The reaction SbH3(g) → SbH2* + H* (dissociative adsorption) at the two atoms of one dimer (bare Si and bare Si) on clean Si(001)-2×1 (2.36 nm² cell) was studied in RPBE//r2SCAN+rVV10 (remark: not checked against measurements), where its reactant adsorption energy (negative if bound) equals -0.36 eV and its reaction energy relative to the separated reactants equals -1.98 eV.